hydroxylated monoclinic HfO2(-111), with 2.3 terminal OH, 2.3 bridging OH and 2.3 H2O per nm², reaction O-H* + Zr(NMe2)4 → O-Zr(NMe2)3* + HNMe2 (first ligand exchange), 1.31 nm² cell by r²SCAN+rVV10 (remark: other bonds change too) -> Bader charge of reacting H (TS) 0.58 e, Bader charge of reacting Zr (TS) 2.45 e, Bader charge of reacting N (TS) -1.24 e
α-quartz SiO2(0001) with 9.7 geminal silanols per nm², etch step (*O)SiF3 + HCl(g) + NH3(g) → *OH + NH3(g) + SiClF3(g) (HCl breaking the last Si-O back bond, with NH3 as the proton's relay; once the site has reacted with 1 HF), 1.44 nm² cell by HSE06-D3(BJ)//r²SCAN+rVV10 with a ωB97M-V cluster correction (remark: r2SCAN+rVV10 missed its lab check on barriers; a barrierless path may exist; a higher saddle may lie on the way; the saddle covers only a later part of the step; the saddle covers only part of the step) -> transition-state energy relative to the adsorbed products 0.41 eV
•Si≡Si3 defect near the HfO$_{2}$/Si(001) interface, 0.7 Å into the Si from interface 2, the lower (001) face of Si against HfO2, total charge -1, reaction: Si-H → H in one of that atom's back bonds by HISS + transition-state theory with a kT/h prefactor (remark: one path at one site in one model; a carrier stays in the bands, so the reacting atoms have another charge; the same calculation in HSE06 missed its lab check) -> log10 of the forward rate constant (s⁻¹) from the ZPE-corrected barrier at 125 °C -7.4, log10 of the forward rate constant (s⁻¹) from the ZPE-corrected barrier at 400 °C 1.1, base-10 logarithm of the reverse rate constant (s⁻¹) including zero-point energy at 125 °C 4.9, base-10 logarithm of the reverse rate constant (s⁻¹) including zero-point energy at 400 °C 8.4
interstitial H close to the a-Al$_{2}$O$_{3}$/($\bar{2}$01)-oriented β-Ga$_{2}$O$_{3}$ interface, 4.7 Å into the amorphous Al2O3 from interface 1, bonded to 1 O at charge +1, bonded to 2 Al at charge -1 by DFT (r2SCAN) (remark: one site in one model; shallow levels aren't counted; its depth differs with its charge) -> stable charge across the gap of β-Ga2O3 1 e